## hydroxylated α-cristobalite SiO₂(101) with 4.9 single silanols per nm², reaction O-HfBr3* + H2O → O-HfBr2(OH)* + HBr (co-reactant's ligand exchange; following O-H* + HfBr4 → O-HfBr3* + HBr; the grafted Hf is bonded to one O and one OH of the surface), slab model with a 1.63 nm² lateral cell
transition-state theory on HSE06-D3(BJ)//r²SCAN+rVV10 results
remark: r2SCAN+rVV10 missed its lab check on barriers; the products lie above the transition state
log10 k_ads→TS (k in s⁻¹) at 400 °C: 7.0

## Si(110):Cl, reaction SiH2(g) + Cl* → SiH2Cl* (insertion in a surface bond) at a surface Si atom, slab model with a 1.25 nm² lateral cell
transition-state theory on HSE06-D3(BJ)//r²SCAN+rVV10 results
remark: not checked against measurements; includes the strain of a crowded layer
log10 k_ads→TS (k in s⁻¹) at 400 °C: 8.4
log10 k_ads→TS (k in s⁻¹) at 600 °C: 9.1
log10 k_ads→TS (k in s⁻¹) at 800 °C: 9.5
log10 k_ads→TS (k in s⁻¹) at 1000 °C: 9.8

## Si0.5Ge0.5(100)-(2×1), with one Cl on each dimer atom, etch step (*Si)SiCl3 → *SiCl + SiCl2(g) (SiCl2 leaving; once the site has reacted with 2 Cl2), 1.22 nm² cell
transition-state theory on rev-vdW-DF2//r²SCAN+rVV10 results
remark: r2SCAN+rVV10 missed its lab check on barriers; includes the strain of a crowded layer; one random arrangement of the alloy; the products lie above the transition state
decimal logarithm of the rate constant for surmounting the barrier (s⁻¹) at T = 25 °C: 2.2
decimal logarithm of the rate constant for surmounting the barrier (s⁻¹) at T = 250 °C: 7.0
decimal logarithm of the rate constant for surmounting the barrier (s⁻¹) at T = 600 °C: 9.5